First-principles data

1. HfSiO4 in I41/amd, Ta on Si's site: r2SCAN with HSE06 band edges (remark: a further charge may be stable; the carriers may be the host's own; a charge may not be stable; this method missed its lab check) lowest stable charge -5 e
2. wurtzite cadmium(II) selenide, lead dopant on a cadmium site: r2SCAN+rVV10 with HSE06 band edges (remark: a further charge may be stable) lowest stable charge 0.00 e
3. Al7BN8 in Cm, Ce on B's site, an ordered alloy: DFT-HSE06 (remark: the carriers may be the host's own; a charge may not be stable; not checked against measurements) lowest stable charge -2 e
4. quartz-type germanium oxide, platinum dopant on a germanium site: r2SCAN with HSE06 band edges (remark: a charge may not be stable) lowest stable charge -3 e
5. arsenic(III) selenide in C2/m, monoclinic, rhenium dopant on an arsenic site, on the 4i site with 6 Se neighbours at a mean 2.68 Å: r2SCAN+rVV10 with HSE06 band edges (remark: a further charge may be stable; this method missed its lab check) lowest stable charge -1 e
6. 2H-molybdenum(IV) telluride, tin dopant on a molybdenum site: DFT-HSE06 (remark: a charge may not be stable) lowest stable charge -2 e
7. rutile magnesium difluoride, selenium dopant on a fluorine site: r2SCAN with HSE06 band edges (remark: a further charge may be stable; this method missed its lab check) lowest stable charge -1 e
8. rhombohedral Bi2Te3 in R-3m, interstitial Fe: r2SCAN+rVV10 with HSE06 band edges (remark: a lower state may be missing; a further charge may be stable; this method missed its lab check) lowest stable charge 0.00 e